First-principles data

[LAK] orthorhombic intermetallic Co3Cu3Ni2 in Pmm2, orthorhombic, lattice fixed to that of Co3Pd3Ni2: density of states N(E) averaged over approximately EF ± 0.2 eV = 0.716 states/eV per atom, spin polarisation in the vicinity of the Fermi level = -62.49 %, maximum atom-resolved spin moment = 2.107 Bohr magnetons
[vdW-DF-cx] orthorhombic zirconium tantalum antimonide (Zr3Ta3Sb4) in Amm2, orthorhombic (remark: doubtful): density of states N(E) averaged over approximately EF ± 0.2 eV = 0.777 states/eV per atom
[LAK] tetragonal Ta2CN in P4/mmm, tetragonal: density of states N(E) averaged over approximately EF ± 0.2 eV = 0.345 states/eV per atom, ⟨vF⟩ = 10.20 10⁵ m/s
[PBE] orthorhombic intermetallic RuPtPdNi in Pmmm, orthorhombic, lattice fixed to that of FePtPdNi: density of states N(E) averaged over approximately EF ± 0.2 eV = 1.495 states/eV per atom, ⟨vF⟩ = 3.011 10⁵ m/s, maximum atom-resolved spin moment = 0.000 Bohr magnetons
[WC] fluorite-type NiSi2, (001) plane strained biaxially by +3%, remaining dimensions unchanged: density of states N(E) averaged over approximately EF ± 0.2 eV = 0.322 states/eV per atom, ⟨vF⟩ = 6.965 10⁵ m/s
[PBE] cubic intermetallic LiPtInGa in F-43m, cubic: density of states N(E) averaged over approximately EF ± 0.2 eV = 0.237 states/eV per atom, ⟨vF⟩ = 10.74 10⁵ m/s
[PBE] orthorhombic ordered NiSi0.5Ge0.5 in Pmc2_1, orthorhombic: density of states N(E) averaged over approximately EF ± 0.2 eV = 0.307 states/eV per atom
[PBE] Pb2TiNbO6 in P4/mmm: density of states N(E) averaged over approximately EF ± 0.2 eV = 0.243 states/eV per atom, maximum atom-resolved spin moment = 0.000 Bohr magnetons
[LDA] tetragonal Pb3CGe2 in I-4m2, tetragonal: density of states N(E) averaged over approximately EF ± 0.2 eV = 0.289 states/eV per atom, GH = 18.57 GPa, VRH Young's modulus = 50.04 GPa, single-crystal elastic constant C11 = 74.33 GPa, single-crystal elastic constant C12 = 45.74 GPa, single-crystal elastic constant C13 = 44.85 GPa
[LAK] CPb9 in I-4: density of states N(E) averaged over approximately EF ± 0.2 eV = 0.538 states/eV per atom
[LAK] rock-salt SmO, at 12 GPa: density of states N(E) averaged over approximately EF ± 0.2 eV = 0.948 states/eV per atom, ⟨vF⟩ = 1.496 10⁵ m/s, spin polarisation in the vicinity of the Fermi level = 85.23 %, maximum atom-resolved spin moment = 5.399 Bohr magnetons
[PBEsol] rhombohedral zirconium titanium carbide (ZrTiC) in R3m, rhombohedral: density of states N(E) averaged over approximately EF ± 0.2 eV = 0.562 states/eV per atom, ⟨vF⟩ = 3.170 10⁵ m/s
[PBE] orthorhombic iridium molybdenum oxide (IrMoO5) in Amm2, orthorhombic, +0.8% isotropic strain within the (001) plane: density of states N(E) averaged over approximately EF ± 0.2 eV = 0.287 states/eV per atom, strain energy = 2.812 meV/atom, mean in-plane stress σ∥ (positive = tensile) = 4.100 GPa
[rSCAN] rhombohedral ordered Sn0.6Ge0.3Si0.1 in R3m, rhombohedral: density of states N(E) averaged over approximately EF ± 0.2 eV = 0.118 states/eV per atom
[SCAN] cubic intermetallic FePd in Pm-3m, cubic (remark: not the ground state): density of states N(E) averaged over approximately EF ± 0.2 eV = 1.020 states/eV per atom, ⟨vF⟩ = 3.687 10⁵ m/s, spin polarisation in the vicinity of the Fermi level = -71.78 %, maximum atom-resolved spin moment = 3.242 Bohr magnetons; vs observed: FePd (CuAu type, P4/mmm): ordered moment = 2.9 μB (for Fe, ordered state)
[PBEsol+SOC] Au3Bi in Fm-3m (remark: doubtful): density of states N(E) averaged over approximately EF ± 0.2 eV = 0.510 states/eV per atom